Simulation summary

| Formula | Symmetry | Case | Theory | Result |
|---|---|---|---|---|
| CaZrSi2O7 | C2, No. 5 | p-type transport | HSE06 + SOC | Seebeck coefficient at 900 K (doping 1e+18 per cm³) 833 μV/K; Seebeck coefficient at 900 K (doping 1e+19 per cm³) 635 μV/K; Seebeck coefficient at 900 K (doping 1e+20 per cm³) 437 μV/K; Seebeck coefficient at 900 K (doping 1e+21 per cm³) 240 μV/K |
| AgBi2CuO2Se2 | P-4m2, No. 115 | p-type transport | HSE06 + SOC | Seebeck coefficient at 900 K (doping 1e+18 per cm³) 163 μV/K; Seebeck coefficient at 900 K (doping 1e+19 per cm³) 549 μV/K; Seebeck coefficient at 900 K (doping 1e+20 per cm³) 368 μV/K; Seebeck coefficient at 900 K (doping 1e+21 per cm³) 181 μV/K |
| ScTaO4 | Pnc2, No. 30 | conduction electrons | r2SCAN + SOC | Seebeck coefficient at 900 K (doping 1e+18 per cm³) -756 μV/K; Seebeck coefficient at 900 K (doping 1e+19 per cm³) -558 μV/K; Seebeck coefficient at 900 K (doping 1e+20 per cm³) -362 μV/K; Seebeck coefficient at 900 K (doping 1e+21 per cm³) -182 μV/K |
| LiZnSb | F-43m | holes | HSE06 + SOC | Seebeck coefficient at 900 K (doping 1e+18 per cm³) 541 μV/K; Seebeck coefficient at 900 K (doping 1e+19 per cm³) 348 μV/K; Seebeck coefficient at 900 K (doping 1e+20 per cm³) 172 μV/K |